DFT results

With PET-OMat-S (machine-learned potential), we obtain for BaIn [P-1, no. 2] a volume of 39.4 Å³ per atom.

Calculations on Ag2Ga2STe3 [P1] (P1 order with 58% unlike pairs) with DFT-PBEsol yield a volume of 27.5 Å³ per atom.

Calculations on Ga4BPAs4 [Imm2, no. 44] (biaxial ε_∥ = +2%, (100) plane) with DFT-PBEsol yield a volume of 20.8 Å³ per atom.

Calculations on MgAlInSiO6 [R3, no. 146] with BEEF-vdW yield a volume of 10.0 Å³ per atom.

With DFT-r2SCAN, we obtain for ZrMoSn2S8 [C2/m, no. 12] (under uniaxial strain of -2.4% in the [100] direction) a volume of 23.0 Å³ per atom.

Calculations on Mn2CrGeS6 [R3] (+1.5% uniaxial strain along [0001]) with MACE-MPA-0 (machine-learned potential) yield a volume of 18.1 Å³ per atom.

With DFT-r2SCAN, we obtain for NaScAg2Cl6 [R3, no. 146] a volume of 23.8 Å³ per atom.

With DFT-HSE06, we obtain for SrZn2Au2Al2 [R-3m, no. 166] a volume of 20.9 Å³ per atom.

Calculations on YCuSnS3 [P2_1/m, no. 11] with DFT-PBEsol yield a volume of 20.7 Å³ per atom.

With HISS, we obtain for TaWC2 [Imm2] a volume of 10.7 Å³ per atom.

With PET-MAD-S 1.6 (machine-learned potential), we obtain for NbNO5 [P4/nmm] a volume of 10.7 Å³ per atom.

With DFT-PBEsol, we obtain for Ta2CrCo [P4/mmm] a volume of 14.0 Å³ per atom.

Calculations on Al3Y3AgCuZn [P-6, no. 174] with DFT-PBEsol yield a volume of 19.6 Å³ per atom.

Calculations on Ti2Ni4ZnAl [P-3m1, no. 164] with DFT-PBEsol yield a volume of 12.8 Å³ per atom.

With MACE-MPA-0 (machine-learned potential), we obtain for ZnOsPd6 [P4/mmm, no. 123] a volume of 15.0 Å³ per atom.

Calculations on VFe5S8 [Pm, no. 6] (biaxial ε_∥ = -2.4%, (001) plane) with DFT-r2SCAN yield a volume of 15.1 Å³ per atom.